First-principles data

r²SCAN+rVV10 gives C8H8N6NiS2 [P21/c] a dE_g/dP of -20.7 meV/GPa, a calculated volume deformation potential of the band gap aV of 0.32 eV, a calculated slope of the minimum direct gap vs. ln(V/V0) of -0.41 eV, a d ln μ/d ln V of the magnetic moment μ of 0.04 and a K of 15.5 GPa.
r²SCAN+rVV10 predicts that Zn3SnSb3 [R-3] has an imaginary part of the interband dielectric function at 0.5 eV of 65, an imaginary part of the interband dielectric function at 0.75 eV of 35, an imaginary part of the interband dielectric function at 1 eV of 23, an imaginary part of the interband dielectric function at 1.25 eV of 18, an imaginary part of the interband dielectric function at 1.5 eV of 23 and an imaginary part of the interband dielectric function at 2 eV of 32.
DFT-r2SCAN gives Ca3Pd8Au [R3m] a V/N of 18.2 Å³ per atom.
DFT-r2SCAN gives FePd2Se2 [Ibam] a worst-axis resistivity scaling figure of merit ρ0 × λ of 32.0 ×10⁻¹⁶ Ω m².